First-principles data

crystal & symmetry & case & functional & result \\
\hline
Ba$_{2}$HfSe$_{4}$ & I4/mmm & - & HSE06 hybrid DFT & ΔH$_{f}$ -1.97 eV atom⁻¹ \\
Sc2LiAgTe4 & Ima2 & - & r2SCAN meta-GGA & average volume per atom 26.9 Å3/atom \\
YPt$_{2}$Ge$_{2}$ & P4/nmm & at 3 GPa & r²SCAN-L & N(E) within ~0.2 eV of E$_{F}$ 0.534 states/eV per atom \\
Pb$_{3}$Sn$_{2}$MgS$_{6}$ & C2/m & - & DFT (PBEsol) & bulk modulus B$_{0}$ 59 GPa \\
U$_{2}$NiZnSn$_{2}$ & P$\bar{6}$m2 & +2% biaxial strain in the (0001) plane & vdW-DF-cx & N(E) within ~0.2 eV of E$_{F}$ 1.343 states/eV per atom; degree of spin polarisation around E$_{F}$ 27.32 %; maximum spin magnetic moment on a single atom 2.414 μB \\
Sr$_{6}$N$_{2}$BiAs & Fm$\bar{3}$m & - & mBJ & directionally averaged hole effective mass (harmonic mean) 0.321 m_0 \\
RhNiSi$_{3}$Ge & P2$_{1}$/m & - & PBEsol+DMFT & largest lasting magnetic moment of any d shell in the paramagnetic regime 0.044 μB; largest equal-time local magnetic moment of any d shell 1.127 μB; quasiparticle mass renormalization 1.037 \\
ordered SnS$_{1.2}$Te$_{0.8}$ & P3m1 & +0.8% biaxial strain in the (0001) plane & rev-vdW-DF2 & N(E) within ~0.4 eV of E$_{F}$ 0.398 states/eV per atom; average in-plane normal stress (+ tensile, − compressive) 0.678 GPa \\